DFT results

Crystal, Space group, Method, Calculated widest gap near the Fermi level [eV], Calculated gap between filled and empty levels [eV]
Li2SnN2, "P-3m1, no. 164", HSE, 3.189, 3.189